Computed values

formula & case & theory & net rise of the SiCl over the first 10.32 fs [Å] & net rise of the SiCl over the first 23.74 fs [Å] & net rise of the SiCl over the first 36.57 fs [Å] & net rise of the SiCl over the first 54.17 fs [Å] & net rise of the SiCl over the first 73.97 fs [Å] & net rise of the SiCl over the first 98.17 fs [Å] \\
\hline
2×1 reconstructed Si0.5Ge0.5(100) surface, each dimer atom bearing one H, with Cl substituted for H at a density of 1.6 per square nanometre & recoil ejection of SiCl from the surface, kick along the outward normal to the group SiCl as a whole, which has 3 Si-Ge bonds to the surface and whose Si lies 1.94 Å below the highest atom, 1.22 nm² cell at 0 K, one trajectory after a recoil of 8.05 eV & r2SCAN molecular dynamics & 0.50 & 1.07 & 1.52 & 2.03 & 2.51 & 3.01 \\